DFT results

Formula, Symmetry, Theory, Remark, "Calculated band gap by G0W0, before the exciton [eV]"
K1 Rb1 Se1, #216, "G0W0 from r2SCAN, before the exciton", -, 3.87
YCl3, C2/m, "G0W0 from r2SCAN, before the exciton", -, 7.70
Na4 P2 S7, #42, "G0W0 from r2SCAN, before the exciton", -, 4.41
B1 Br2 H4 Y1, #44, "G0W0 from r2SCAN, before the exciton", -, 5.98
layered α-LiAlO2, -, "G0W0 from r2SCAN, before the exciton", -, 10.10
K3SbS4, Cmc21, "G0W0 from r2SCAN, before the exciton", -, 4.34
Cl1 H1 O1 Rb2, #11, "G0W0 from r2SCAN, before the exciton", -, 6.91
Cl6 K1 Ta1, #15, "G0W0 from r2SCAN, before the exciton", -, 5.02
Mg2 Na3 O6 Sb1, #12, "G0W0 from r2SCAN, before the exciton", -, 6.42
B4 Ba1 O7, #5, "G0W0 from r2SCAN, before the exciton", -, 9.88
Al1 F8 Li1 Mg2, #149, "G0W0 from r2SCAN, before the exciton", -, 13.24
Cs1 Ho1 K2 O8 P2, #164, "G0W0 from r2SCAN, before the exciton", 4f levels left out, 8.22
alpha-BBO (BaB2O4), -, "G0W0 from r2SCAN, before the exciton", -, 7.49
Li4 O6 Ti1 Zr1, #5, "G0W0 from r2SCAN, before the exciton", -, 5.76
Ag3 S4 V1, #215, "G0W0 from r2SCAN, before the exciton", -, 1.81
As2 Ca1 K2 O7, #15, "G0W0 from r2SCAN, before the exciton", -, 7.01